First-principles data

[transition-state theory on rev-vdW-DF2//r2SCAN+rVV10] amorphous HfO2 with 6.7 OH/nm², reaction acetone → C3H5O* + H* (as an enolate), supercell area 1.19 nm², p_gas = 10 Pa (remark: this method missed its lab check on sticking probabilities; one patch of a glass that a learned potential made; with estimated vibrations): lg(k/s⁻¹) for the reaction starting from the adsorbed state, 250 °C = 4.6
[transition-state theory on rev-vdW-DF2//r2SCAN+rVV10] clean tungsten (110) surface, reaction [C5H8N]* + Hf(NMe2)4 → NMe2* + [C5H8N]Hf(NMe2)3* (Hf(NMe2)4 = tetrakis(dimethylamido)hafnium) at a full inhibitor layer of pentanenitrile (bound by BuCN → C5H8N* + ½ H2; 2.7 per nm²), supercell area 1.48 nm², p_gas = 10 Pa (remark: not checked against measurements; the top may be a constrained point on the way into the layer; with estimated vibrations): lg(k/s⁻¹) for the reaction starting from the adsorbed state, 250 °C = -5.9
[r2SCAN+rVV10] clean ruthenium (0001) surface, RuO4 adsorbed on a full inhibitor layer of butyltrihydroxysilane (bound by Si(nBu)(OH)3 → SiC4H11O3* + ½ H2; 5.1 per nm²), less one molecule per cell,, A = 1.57 nm² per cell (remark: the adsorbed precursor is ionized, so this holds only at about one per cell; the reference layer relaxed to a lower form): shortest distance from the molecule's Ru to an inhibitor's H = 2.87 Å, height of the precursor Ru atom above the topmost heavy atom of the undisturbed layer = -0.1 Å, net Bader charge of the adsorbed molecule = -0.63 e
[transition-state theory on HSE06-D3(BJ)//r2SCAN+rVV10] amorphous SiO2 with 4.1 OH/nm², MoCl5 adsorbed on a full inhibitor layer of (dimethylamino)dimethyl(3,3,3-trifluoropropyl)silane (bound by SiMe2(C2H4CF3)(NMe2) + H* → SiC5H10F3* + C2H7N; 2.1 per nm²), less one molecule per cell,, supercell area 1.45 nm², p_gas = 10 Pa (remark: not checked against measurements; one patch of a glass that a learned potential made; the slab has a lower form; with estimated vibrations): log10 θeq of the intact molecule at 400 °C, neglecting reactions = -6.5
[transition-state theory on r2SCAN+rVV10] clean molybdenum (110) surface, reaction MoO2Cl2 → MoOCl2* + O* at a full inhibitor layer of (dimethylamino)dimethyl(octyl)silane (bound by SiMe2(nOct)(NMe2) → SiC12H28N* + ½ H2; 2.6 per nm²), supercell area 1.54 nm², p_gas = 10 Pa (remark: not checked against measurements; from a constrained structure, not a true saddle; the adsorbed precursor is ionized, so this holds only at about one per cell; the top may be a constrained point on the way into the layer; with estimated vibrations): Arrhenius activation energy for reaction from the adsorbed state (400 °C) = 0.77 eV, base-10 logarithm of the Arrhenius A factor for reaction from the adsorbed precursor state in s⁻¹ at 400 °C = 11.8, lg(k/s⁻¹) for the reaction starting from the adsorbed state, 400 °C = 6.1
[transition-state theory on r2SCAN+rVV10] clean cobalt (0001) surface, reaction HfCl4 → HfCl3* + Cl* at a full inhibitor layer of butylphosphonic acid (bound by BuPO3H2 → PC4H10O3* + ½ H2; 5.4 per nm²), less one molecule per cell,, supercell area 1.47 nm², p_gas = 10 Pa (remark: not checked against measurements; from a constrained structure, not a true saddle; the inhibitors move aside, over an unknown barrier; the top may be a constrained point on the way into the layer; with estimated vibrations): base-10 logarithm of the Arrhenius A factor for reaction from the adsorbed precursor state in s⁻¹ at 250 °C = 12.4, lg(k/s⁻¹) for the reaction starting from the adsorbed state, 250 °C = 13.0, log10 kr (reverse reaction, kr in s⁻¹) at 250 °C = 4.9, log10 of the site-normalised forward rate (s⁻¹) at 250 °C, reverse step neglected = 3.6
[optB88-vdW//r2SCAN+rVV10] clean (100) surface of TiN, WOCl4 adsorbed on a full inhibitor layer of aniline (bound by aniline → C6H6N* + ½ H2; 4.5 per nm²), A = 1.78 nm² per cell (remark: not checked against measurements; the adsorbed precursor is ionized, so this holds only at about one per cell): non-dissociative adsorption energy (negative if bound) = -1.01 eV
[transition-state theory on rev-vdW-DF2//r2SCAN+rVV10] Mo native oxide, modeled as a-MoO3 with 4.1 OH/nm², reaction O-H* + Ru(PhEt)(Et-chd) → O-Ru(PhEt)(Et-chd·H)* (Ru(PhEt)(Et-chd) = (1-ethyl-1,4-cyclohexadiene)(ethylbenzene)ruthenium), supercell area 1.46 nm², p_gas = 10 Pa (remark: this method missed its lab check on sticking probabilities; a lower path may exist; an upper limit; from a constrained structure, not a true saddle; one patch of a glass that a learned potential made; the product can fall back, so it assumes a further step that takes 1 s; with estimated vibrations): log10 of net reaction events per site per second at 150 °C, disregarding competing reactions = -8.0, log10 of net reaction events per site per second at 250 °C, disregarding competing reactions = -4.3, log10 of net reaction events per site per second at 350 °C, disregarding competing reactions = -4.8, log10 of net reaction events per site per second at 450 °C, disregarding competing reactions = -6.2